Simulation summary

compound; symmetry; system; method; remark; result
CaCu2O3; Pmmn, no. 59; Rh_Cu defect, doped with 25% rhodium; LAK; -; density of electronic states g(E) within roughly 0.4 eV on either side of the Fermi level 0.373 states/eV per atom
K4W2OCl10; Fmmm, no. 69; -; OFR2; -; density of electronic states g(E) within roughly 0.4 eV on either side of the Fermi level 0.619 states/eV per atom
Cu3AsSe4; I-42m, no. 121; Ag_As defect, substitution level 1/4; SG4; -; density of electronic states g(E) within roughly 0.4 eV on either side of the Fermi level 0.479 states/eV per atom
MoSi7C8; I-4m2, no. 119; Ge_Si defect (site 1 of 2), substitution level 1/14; HSE06; -; "density of electronic states g(E) within roughly 0.4 eV on either side of the Fermi level 0.015 states/eV per atom; net μ_spin per cell 4 μB; largest single-site spin moment (m_max) 1.157 μB"
CaCuO2; P4/mmm, no. 123; -; SCAN+rVV10; -; density of electronic states g(E) within roughly 0.4 eV on either side of the Fermi level 0.171 states/eV per atom
MoCr4Ir; F-43m, no. 216; Ir_Cr^0 defect, supercell of 24 atoms; HLE17; -; density of electronic states g(E) within roughly 0.4 eV on either side of the Fermi level 1.054 states/eV per atom
TiNb2Sb; P42/mmc, no. 131; In_Sb defect, substitution level 1/8; r2SCAN; -; density of electronic states g(E) within roughly 0.4 eV on either side of the Fermi level 1.060 states/eV per atom
ScMnAl; Imma, no. 74; Mn_Al^0 defect, supercell of 36 atoms; PBEsol; doubtful; "density of electronic states g(E) within roughly 0.4 eV on either side of the Fermi level 1.001 states/eV per atom; spin polarization near E_F -3.56 %; net μ_spin per cell 3.756 μB; largest single-site spin moment (m_max) 1.701 μB"